We ran hybrid DFT (HSE06) on the point defect Hg_{In} (11-fold site) in Pt2In3 (#164) (1 in 18) and found that its average DOS within approximately ±0.4 eV of the Fermi level is 0.206 states/eV per atom. We ran optB88-vdW on SrAlGa5 (#99) and found that its average DOS within approximately ±0.4 eV of the Fermi level is 0.314 states/eV per atom. We ran DFT (PBEsol) on W substituting for Cu in TiCu2Al (Fm-3m) (1 in 16) and found that its average DOS within approximately ±0.4 eV of the Fermi level is 0.456 states/eV per atom. When the point defect V_{Sr}^0 (next to 12 Al, 3 Ca and 1 Sr) in Sr3CaAl8 (#8) (36-atom cell) is calculated with DFT (r2SCAN), the average DOS within approximately ±0.4 eV of the Fermi level is 0.469 states/eV per atom.